Calculated properties

We ran r2SCAN+rVV10 on a (100)-oriented Hg₂Ge₂As₃P surface [C2] (terminated by a half layer of As over HgGe) and found that its γ_surf is 0.69 J m-2.